Within r²SCAN+rVV10, a suspended 5-cation-layer-thick membrane cut parallel to the (110) plane of polar orthorhombic HfO2 (Pmn2_1) (orientation given in the axes of a 3.4 × 5.1 × 3.8 Å cell, both faces clean) (remark: not checked against measurements) is found to have a mean bond length of O bound to 2 cations (at the surface) of 2.03 Å, a mean Bader charge of O bound to 2 cations (at the surface) of -1.29 e, a mean bond length of O bound to 3 cations (at the surface) of 2.14 Å, a mean Bader charge of O bound to 3 cations (at the surface) of -1.33 e, a mean bond length of O bound to 4 cations (at the surface) of 2.19 Å and a mean Bader charge of O bound to 4 cations (at the surface) of -1.34 e.

Within r²SCAN+rVV10, a Pca2_1 Hf0.5Zr0.5O2 (011) slab in vacuum (4 cation layers) (polar c axis, layer-by-layer Hf/Zr ordering, OH⁻ and H⁺ adsorbed on the positive and negative faces respectively, each at 1 per 37 Å²) (remark: not checked against measurements) is found to have a mean bond length of O bound to 2 cations (at the polarization's negative face) of 2.04 Å, a mean Bader charge of O bound to 2 cations (at the polarization's negative face) of -1.30 e, a mean bond length of O bound to 3 cations (at the polarization's negative face) of 2.12 Å, a mean Bader charge of O bound to 3 cations (at the polarization's negative face) of -1.31 e, a mean bond length of OH bound to 2 cations (at the polarization's negative face) of 2.21 Å and a mean Bader charge of OH bound to 2 cations (at the polarization's negative face) of -0.71 e.

Within r²SCAN+rVV10, a free-standing (111) film of 3 cation layers cut from polar orthorhombic (Pca21) ZrO2 (polar axis c, 1×2 cell, with 1 × (O²⁻ added on the positive face and O²⁻ taken off on the negative face) per 92 Å² cell) (remark: not checked against measurements) is found to have a mean bond length of O bound to 2 cations (at the polarization's positive face) of 2.01 Å, a mean Bader charge of O bound to 2 cations (at the polarization's positive face) of -1.26 e, a mean bond length of O bound to 3 cations (at the polarization's positive face) of 2.15 Å, a mean Bader charge of O bound to 3 cations (at the polarization's positive face) of -1.34 e, a mean bond length of O bound to 4 cations (at the polarization's positive face) of 2.22 Å and a mean Bader charge of O bound to 4 cations (at the polarization's positive face) of -1.35 e.

an isolated slab of 3 cation layers cleaved from bulk rutile TiO2 (P42/mnm) along the (001) plane (unpassivated, symmetry enforced) was studied in r²SCAN+rVV10 (remark: not checked against measurements; keeps its phase only while its symmetry is held), where its mean bond length of O bound to 2 cations (at the surface) equals 1.93 Å and its mean Bader charge of O bound to 2 cations (at the surface) equals -1.15 e.